Simulation summary

compound; case; theory; remark; minimum log10 ratio of the uptake rate on W(110) to that on SiO₂ at 150 °C; minimum log10 ratio of the uptake rate on W(110) to that on SiO₂ at 250 °C; minimum log10 ratio of the uptake rate on W(110) to that on SiO₂ at 350 °C; maximum log10 ratio of uptake rates, W(110) over SiO₂, at 150 °C (upper bound); maximum log10 ratio of uptake rates, W(110) over SiO₂, at 250 °C (upper bound); maximum log10 ratio of uptake rates, W(110) over SiO₂, at 350 °C (upper bound)
bare W(110) versus amorphous SiO2 with 4.1 OH per nm²; "initial uptake of HfCl4 after the inhibitor benzaldehyde (100 Pa; a full layer wherever it stays), precursor at 10 Pa"; transition-state theory on optB88-vdW//r2SCAN+rVV10 (no better than guessing on published processes); "r2SCAN+rVV10 missed its lab check on sticking probabilities; first steps on ideal surfaces, not a film's selectivity; one patch of a glass that a learned potential made; the limits are for a further step that takes 1 s or no time; the slab has a lower form; this approach missed its lab check on selectivity; uptake on W(110) is rough"; -1.7; -4.8; -6.8; 0.0; 0.0; 0.1